DFT results

[r²SCAN] non-crystalline In–Ga–Zn oxide with [In]:[Ga]:[Zn] = 4:2:3, 32 In atoms, pristine, quenched model 6 (remark: not checked against measurements; a learned potential made the glass): initial-state σ(ΔE_B) of In 1s across atoms = 0.24 eV, min. In 1s ΔE_B (initial state, vs. mean) = -0.58 eV, maximum initial-state In 1s CLS (site BE minus the atoms' mean BE) = 0.37 eV